| compound | symmetry | system | theory | remark | result |
|---|---|---|---|---|---|
| gaseous Mo(iPrCp)2 | - | name: bis(isopropylcyclopentadienyl)molybdenum | r2SCAN-D4//ωB97X-D3(BJ) | not checked against measurements | vertical electron affinity 0.33 eV; adiabatic electron affinity 0.56 eV; anion vertical detachment energy 0.68 eV |
| alpha-quartz silicon(IV) oxide | P3221 | vanadium-for-Si substitution, charge -1, spin 1, about C2 symmetry, nucleus: V with 4 O at 1.86 Å, part of the defect and with the most spin | DD-PBE0 on HSE06 geometries | transition-metal guests' couplings missed their lab check; the orbital term is left out, and may be large | isotropic ⁵¹V hyperfine coupling a -136 MHz; axial ⁵¹V hyperfine coupling b (A∥ = a + 2b) 0.87 MHz |
| short-circuited Ag/BaTiO3/Ag heterostructure (tetragonal P4mm film, all layers (001)-oriented) | - | 17 cation planes thick, ending in TiO2, fcc Ag strained to fit the film, abrupt single-domain model | r2SCAN+rVV10 | the same calculation in HSE06 missed its lab check; sensitive to the k-mesh; sensitive to spin; carriers spilled into the film in r2SCAN+rVV10, so barriers and fields reflect a pinned band edge, not the interface | electron barrier (interface that the polarization points away from) -0.19 eV; electron barrier (interface that the polarization points toward) -0.24 eV; hole barrier (interface that the polarization points away from) 2.38 eV; hole barrier (interface that the polarization points toward) 2.44 eV |
| SiMe3F adsorbed on hydroxylated monoclinic ZrO2(-111), with 4.5 bridging OH per nm² | - | adsorbed as the whole molecule, 0.75 per square nanometre | r2SCAN+rVV10 | at best metastable, as a reacted form is lower in r2SCAN+rVV10 | shortest bond from adsorbate F to surface Zr 2.38 Å; largest change in Si-F bond length on adsorption 0.033 Å; largest change in Si-C bond length on adsorption -0.010 Å |
| individual Ta atom on the (0001) surface of Co | - | - | r2SCAN+rVV10 | this method missed its lab check on metal adatoms | adsorption energy from the free atom (negative if bound) -6.568 eV |
| [Cr(CH3N5)(OH)(H2O)4]2+ cation in aqueous media | - | octahedral, quartet, ligand bound by 1 ring N, protonated at ring N; ligand, in any protonation state: 5-aminotetrazolate | ωB97M-V/SMD//B3LYP-D4 with no outer waters | - | Wiberg bond order from Cr to the ligand's ring N 0.41; Wiberg bond order from Cr to hydroxide 0.67; lowest Wiberg bond order from Cr to water 0.27; highest Wiberg bond order from Cr to water 0.33 |
| tetragonal (P42/nmc) HfO2 with Ce on 6.25% of the cation sites | - | clamped to the polar phase's (001) plane at +2% biaxial strain, in its own lowest orientation, one quasi-random Hf30Ce2O64 cell | r2SCAN+rVV10 | this method missed its lab check; the tetragonal cell is distorted, and is tetragonal only on average | mean static permittivity (at fixed strain) 17.7; static permittivity normal to the film (at fixed strain, with its fourfold axis in the film's plane) 19.2; lowest principal static permittivity (at fixed strain) 13.9; middle principal static permittivity (at fixed strain) 19.1; highest principal static permittivity (at fixed strain) 20.1 |
| Pd2B | Pnnm | structure optimized with r2SCAN, axes chosen so that b > a > c | r2SCAN + SOC | - | mean Fermi velocity 8.21 ×10⁵ m/s |
| Si–Sn bond cleavage in SiH3-SnH3 (a cluster model of SiGeSn) by OH⁻ in aqueous solution | - | explicit solvation by 3 further H2O, 1 mol dm⁻³ etchant, by an associative mechanism | ωB97M-V/SMD//B3LYP-D4 | this method missed its lab check | gas-phase electronic part of the Gibbs energy barrier at 25 °C -74.7 kJ/mol; continuum solvation part of the Gibbs energy barrier at 25 °C 61.0 kJ/mol; zero-point part of the Gibbs energy barrier at 25 °C 12.5 kJ/mol; thermal enthalpy part of the Gibbs energy barrier at 25 °C -3.6 kJ/mol; entropic (-TΔS) part of the Gibbs energy barrier at 25 °C 57.4 kJ/mol |
| Ta–Cl bond scission of TaCl* to Ta* + Cl* over the Al termination of Al3Ta(110) | - | - | rev-vdW-DF2 | this method puts whole depositions too far uphill | reaction energy (each species adsorbed separately) 0.77 eV |
| aqueous [Cu(C3H4N2)(H2O)4]²⁺ | - | square pyramidal, doublet, ligand bound by 1 ring N, protonated at ring N; ligand, in any protonation state: imidazole | ωB97M-V/SMD//B3LYP-D4 with no outer waters | - | Wiberg bond order from Cu to the ligand's ring N 0.29; lowest Wiberg bond order from Cu to water 0.07; highest Wiberg bond order from Cu to water 0.17 |
| the gas-phase dissociative ionization e⁻ + CrF3 → CrF2 + F⁺ + 2 e⁻ | - | - | B2GP-PLYP-D3(BJ)//ωB97X-D3(BJ) | not checked against measurements | thermochemical threshold energy at 0 K 21.91 eV |
| CH3C(C)C(CH2)CH3 adsorbed on the Ru(10-15) surface | - | - | rev-vdW-DF2 | this method missed its lab check | formation energy (against CH4(g) and H2(g)) 3.31 eV |
| Ni at the [1-10]-tilt Σ3 (111) symmetric grain boundary in bcc Mo | - | substitutional at Mo site, 2.91 solute atoms/nm² | r2SCAN | - | shortest Ni-Mo distance 2.37 Å; Bader charge of the Ni solute -0.77 e; expansion normal to the boundary, relative to the clean one -0.21 Å |
| amorphous Al2O3 with 7.2×10¹⁴ OH/cm² | - | reaction C4H10O3P* + H* → C4H10 + HO3P* at a full inhibitor layer of butylphosphonic acid (bound by BuPO3H2 + OH* → PC4H10O3* + H2O; 5.4 per nm²), 1.11 nm² periodic slab model | r2SCAN+rVV10 | one patch of a glass that a learned potential made; other bonds change too; the slab has a lower form | H-C distance at the transition state (a bond that the reaction forms) 1.69 Å; P-C distance at the transition state (a bond that the reaction breaks) 2.41 Å; O-H distance at the transition state (a bond that the reaction breaks) 1.02 Å; lower bound on the transition state's imaginary frequency 488 cm-1 |
| gas-phase reaction Nb(NtBu)(NEtMe)3 → Nb(NtBu)(NEtMe)2 + NEtMe | - | - | ωB97M(2)//PBE0-D3(BJ) | not checked against measurements | bond dissociation enthalpy at 298 K 357.2 kJ/mol |
| C14 Cu2Cd | - | - | PBEsol | not checked against measurements | electron-phonon coupling constant λ 0.274; transport electron-phonon coupling constant λ_tr (along a) 0.273; transport electron-phonon coupling constant λ_tr (along c) 0.281; logarithmic average phonon energy ω_log 12.0 meV |
| wurtzite ZnO with Li on 16.7% of the cation sites and B on 16.7% of the cation sites | - | stress-free, one quasi-random Zn32Li8B8O48 cell | r2SCAN+rVV10 | - | mean Born effective charge of O (perpendicular to c) -1.90 e; mean Born effective charge of O (along c) -2.00 e |
| CH3N(CH3)CHC(CH2)O adsorbed on the Cu(111) surface | - | - | rev-vdW-DF2 | - | shortest bond from adsorbate C to surface Cu 2.08 Å; shortest bond from adsorbate O to surface Cu 2.03 Å; longest C-C bond length within the adsorbate 1.47 Å; C-O bond length within the adsorbate 1.29 Å; longest C-N bond length within the adsorbate 1.45 Å |
| AlN (wurtzite), Sc content 8.33% of cation sites | - | (0001) epitaxial film, biaxial strain of -2%, alloy modelled by one Al44Sc4N48 SQS, spatially uniform P reversal passing through hexagonal BN-like layers | r2SCAN+rVV10 | - | spontaneous polarization (half the charge switched along c) 139.7 μC/cm²; mean travel of the anions relative to the cations 1.236 Å; effective charge of an anion over its travel -2.93 e |
| gas-phase dissociation TaF5(SMe2) → TaF5 + Me2S | - | - | B2GP-PLYP-D3(BJ)//ωB97X-D3(BJ) | not checked against measurements | bond dissociation energy at 0 K 1.09 eV |
| gaseous CuC3F5O2 in the saturated vapor over solid Cu4(C3F5O2)4 (C3F5O2 has SMILES O=C([O-])C(F)(F)C(F)(F)F) | - | disordered molecular crystal modeled as ordered, space group P-1, 2 formula units in the primitive cell | rev-vdW-DF2 | this method missed its lab check on differences between like compounds; melting and decomposition are ignored; this method overstates metal-organics' vapor pressures, on average over tenfold; the crystal's bond lengths may be wrong, to judge by measurements; a very soft mode may overstate the entropy and pressure; this functional's sublimation energies depend on the pseudopotentials | mole fraction (at the temperature where the vapor pressure is 1 Torr) 1.6e-17 |
| Al0.75Sc0.25N (wurtzite), Ga content 16.7% of cation sites | - | (0001)-oriented film at -1% biaxial strain, single Al28Sc12Ga8N48 special quasirandom structure, monodomain | PBEsol | the same calculation in r2SCAN+rVV10 missed its lab check | piezoelectric constant d33,f of a clamped film (along its normal) 6.74 pm/V |
| O vacancy near the amorphous HfO2/amorphous In3GaZn2O8 interface | - | 5.5 Å from interface 2 in a-In3GaZn2O8, coordinated by 1 Ga, 1 In and 1 Zn, EF at the a-In3GaZn2O8 VBM, chemical potential referenced to O2 molecules | r2SCAN | one site in one model; a nearby site is lower; a lower state of another sort isn't counted; not converged with the cell's size; a lower structure may be missing; not checked against measurements | formation energy (charge +2) 0.33 eV |